First-principles data

At the rev-vdW-DF2 level, SiCl2CH3 adsorbed on Si-terminated TiSi2(111) (Strukturbericht C54) shows a nearest-neighbour Si_ads–Ti_surf distance of 2.66 angstrom, a carbon–hydrogen bond length in the adsorbate of 1.10 angstrom, a carbon–silicon bond length in the adsorbate of 1.89 angstrom and a largest Si-Cl bond length inside the adsorbate of 2.15 angstrom.